First-principles data

1. YRhAl4Ge2 [R-3m]: HSE electronic DOS in a window of about ±0.4 eV centered on the Fermi energy 0.207 states/eV per atom